We ran r²SCAN on the (110) surface of Pt3AgGa2 (P4/mmm) (8.1 Å film) and found that its γ_surf is 1.18 J/m^2.